Formula & Space group & Case & Theory & Remark & Result \\
\hline
gas-phase reaction of MoF$_6$ with CH$_3$C(O)OH to form Mo(CH$_3$C(O)O)F$_5$ by proton transfer and HF elimination & - & - & transition-state theory with Eckart tunneling on ωB97M-V//ωB97X-D3(BJ) & this method missed its lab check on rates & log10 of the reaction efficiency k/k$_{coll}$ at 100 °C in the high-pressure limit -10.1; log10 of the reaction efficiency k/k$_{coll}$ at 200 °C in the high-pressure limit -9.0; log10 of the reaction efficiency k/k$_{coll}$ at 300 °C in the high-pressure limit -8.3; log10 of the reaction efficiency k/k$_{coll}$ at 400 °C in the high-pressure limit -7.8 \\
α-cristobalite SiO2(101) with 4.9 single silanols per nm² & - & band of the bend of OH bonded to Si (mixed with the Si-O stretch of OH bonded to Si; motion of the slab's own bonds; the higher in wavenumber of 2 such; 2 modes per cell) at the reacting site after the step Y-O-H* + HfCl4 → Y-O-HfCl3* + HCl (earlier: YCp3 binds at O-H and loses Cp as CpH, then H2O replaces the grafted group's Cp with OH, releasing CpH (twice)), 1.6 nm² cell & r2SCAN+rVV10 & such values missed their lab check in r2SCAN+rVV10; one OH had gained or lost an atom beforehand, which the equation doesn't show; the product may have lower forms & harmonic vibrational frequency of the band's lowest mode 948 cm^-1; upper end of the band's harmonic frequency range 964 cm^-1; harmonic IR band position for out-of-plane polarization 951 cm^-1; IR frequency in the harmonic approximation, with the E-field along the surface 959 cm^-1 \\
4H-SiC & - & Ti$_{Si}$-C$_{i}$ associate, 4H polytype, charge -1, spin 1/2, on the quasi-cubic site of Si, about Cs symmetry, nucleus: Si with 4 C at 1.85 to 1.90 Å, 2.89 Å from the atom with the most spin, mean of 2 alike & HSE06 & the isotropic part lacks core polarization & A$_{iso}$(²⁹Si) -21.1 MHz; ²⁹Si dipolar hyperfine coupling T (A∥ = a$_{iso}$ + 2T) -0.70 MHz \\
reaction Rh(EtCp)(cod)* → Rh(cyclo[C(CHCH3)CHCHCHCH])(cod)* + H* on Rh(211) precovered with 1.1 (EtCp) per nm² & - & 1.78 nm² cell, cod: 1,5-cyclooctadiene & harmonic transition-state theory on rev-vdW-DF2 & this method missed its lab check on clean surfaces' barriers; an adsorbate's ring lies on the surface, and has nearly left its metal; may be too fast, as any rise to the separated fragments isn't counted & lg(k$_{fwd}$/s⁻¹) at 200 °C 6.6; lg(k$_{fwd}$/s⁻¹) at 300 °C 7.5; lg(k$_{fwd}$/s⁻¹) at 400 °C 8.2 \\
AlAs & No. 216 & in compression along [110], other stresses relaxed & RPBE & past the first instability in r2SCAN & true compressive stress at 14% compression 19.9 GPa; true compressive stress at 16% compression 22.7 GPa; true compressive stress at 17.3% compression 23.5 GPa; true compressive stress at 18% compression 23.3 GPa; true compressive stress at 18.5% compression 23.0 GPa; true compressive stress at 19% compression 22.3 GPa \\
additional C atom in a-Ta$_{75}$Si$_{25}$ & - & in one cell, at the highest saddle of the easiest endless path, with nearby atoms Si 2.02, Ta 2.05, Ta 2.06, Ta 2.13, Ta 2.45 Å away, without zero-point energy & PBEsol on rescaled r2SCAN geometries & not checked against measurements; for H in metallic glasses such barriers are mostly above the measured ones; a learned potential made the glass & activation energy for carbon permeation per atom, relative to diamond 0.73 eV; activation energy for diffusion 2.50 eV \\
reaction Mo(HN(CH3)2)(N(CH3)2)3N* → Mo(N(CH3)2)3N* + HN(CH3)2* on Mo/N-terminated β-Mo2N(001) & - & - & harmonic transition-state theory on RPBE//rev-vdW-DF2 & only an estimate, as no saddle converged & lg(k$_{fwd}$/s⁻¹) at 200 °C 9.5; lg(k$_{fwd}$/s⁻¹) at 300 °C 10.4; lg(k$_{fwd}$/s⁻¹) at 400 °C 11.1; log10 k$_b$ (s⁻¹ per site, unit coverages) at 300 °C -12.4 \\
SiO$_2$ on Si$_{0.5}$Ge$_{0.5}$(001) strained to the silicon lattice & - & Si dangling bond (backed by two Si and one Ge, a model of the Pb1 centre) near the interface, 1.0 Å into the Si0.5Ge0.5 from interface 1, total charge 0, reaction: Si• + HF → Si-F + H & r2SCAN + transition-state theory with a kT/h prefactor & one path at one site in one model; a route with other bond changes is lower; the released atom ends up bonded, not free; not checked against measurements & log10(k$_{forward}$ [s⁻¹]), ZPE included, at 125 °C -6.7; log10(k$_{forward}$ [s⁻¹]), ZPE included, at 400 °C 1.5; log10 of the ZPE-corrected reverse rate constant in s⁻¹ at 125 °C -5.2; log10 of the ZPE-corrected reverse rate constant in s⁻¹ at 400 °C 2.4 \\
a-ZrSiO$_4$ & - & reaction Si-O + H2 → Si-H + H-O of one molecule with one Si-O bond, at one 1.65 Å bond picked as typical, with the attacked Si bonded to 4 O, and the leaving O to 1 Si and 2 Zr at angles of 98° and 139° to the bond & rev-vdW-DF2 on r2SCAN+rVV10 geometries & barely checked against measurements; a learned potential made the glass; probably about 0.2 eV too low, to judge by coupled cluster on molecules; the search is unsure in glasses with a metal; includes the molecule's move from another atom, where it may react more easily; the attacked bond doesn't fully break & ΔE‡ relative to the molecule's lowest minimum beside the bond 2.19 eV \\
(100) slab in vacuum with 7 cation layers cleaved from bulk rock-salt MgO (space group Fm-3m) & - & 3×3 cell, bare, doped with 1 Be for Mg per 79 Å² cell, dopants in the outermost cation layer & r2SCAN+rVV10 & not checked against measurements; the k-mesh can miss a band edge & ionization potential (IP) at the face nearest the dopants 5.21 eV; ionization potential on the side away from the dopants 4.94 eV; electron affinity of the surface near the dopants 1.46 eV; EA (far face) 1.19 eV; calculated VBM–CBM gap (counting any surface states) 3.8 eV \\
(110) facet of CuBr & - & reaction Cu* + NH3(g) → Cu(NH3)* at a top Cu atom (originally bonded to 3 Br), 1.78 nm² cell & r2SCAN+rVV10 & not checked against measurements; the whole slab distorted, so it may not be the real surface & reaction energy of the ligand's uptake -0.91 eV \\
the gas-phase abstraction Cu(acac)2 + Cl → Cu(CH3C(O)CHC(CH2)O)(acac) + HCl & - & acac: acetylacetonate & PW6B95-D3(BJ)//ωB97X-D3(BJ) & the same calculation in ωB97M-V missed its lab check on transition metals' reaction enthalpies & ΔH$_{rxn}$ at 298 K -40.6 kJ/mol \\
α-Al2O3 & R-3c & La on Al's site next to Y on Al's site, in its lowest form at each charge & HSE06 & not checked against measurements & relaxation volume ΔV$_{rel}$ of the +2 charge state, Fermi energy at the valence band edge 31.1 Å^3; ΔV$_{rel}$ (q = +2, E$_F$ = E$_C$) 47.5 Å^3 \\
interstitial H in amorphous In-Ga-Sn-Zn oxide (In:Ga:Sn:Zn = 2:1:1:2) & - & 145-atom sample no. 4 & DD-PBE0 & a learned potential made the glass; not checked against measurements & charge transition level ε(+1/-1) below the CBM using the lowest-energy site of each charge state (-1 state restricted to the hydride) -0.79 eV; +1/-1 transition level depth below the conduction band edge, from the global-minimum site of each charge state -0.48 eV \\
wet-chemical Si-H bond oxidation by aqueous Cl$_2$ in a Si(SiH$_3$)$_3$-H cluster representing silicon & - & 3 further explicit waters, etchant at 1 mol/L & PBE0-D3(BJ)/SMD//B3LYP-D4 & this method missed its lab check & Gibbs free energy of the reactant complex relative to the separated reactants at 25 °C 27.0 kJ/mol; G(product complex) − G(separated reactants) at 25 °C -288.1 kJ/mol \\
Si3N4 on the polar faces of Al0.25Ga0.75N & - & N atom (bonded to 3 Si at 1.66 to 1.73 Å; 2.3 Å from the defect's centre; 3.9 Å into the amorphous Si3N4 from the interface at the N face (000-1) of Al0.25Ga0.75N) at an N vacancy (charge -1; 4.0 Å into the amorphous Si3N4 from the interface at the N face (000-1) of Al0.25Ga0.75N) in a stack & PBEsol ΔSCF on HSE06 geometries & atoms' shifts narrowly missed their lab check; one small model of the interface; a bond of the stack has broken & E$_B$(N 1s, with defect) − E$_B$(N 1s, same atom without defect) -0.54 eV; initial-state component of the N 1s CLS vs. the same atom in the defect-free cell -0.40 eV; ΔE$_B$^final(N 1s), screening term only, vs. the same atom without the defect -0.14 eV \\